DFT results

| Crystal | Case | Functional | Remark | Δ(EF − E_CBM) on switching on spin-orbit coupling for the pristine host in the rigid-band approximation (RBA) at the same n-type carrier density [eV] |
|---|---|---|---|---|
| Pmc2₁ MgZnO2 with an Si-for-Zn substitution level of 3.12% (6.6×10²⁰ cm⁻³) | ordered alloy supercell, periodic charge-neutral doping, pristine r2SCAN lattice constants | r²SCAN | not checked against measurements | 0.000 |